Calculated properties

We ran r2SCAN+rVV10 on the (101) surface of BaSn(PO4)2 in C2/m and found that its specific surface energy is 0.9 J/m2.
We ran r²SCAN on MgHfPd in P4/nmm and found that its width of the hyperbolic energy window is 0.00 eV, its C* (CIE L*C*h) is 3, its CIE 1976 lightness (L*) is 79, its a* is -2, its CIELAB yellow-blue coordinate b* is -3 and its smallest eigenvalue of the plasma frequency tensor is 4.36 eV.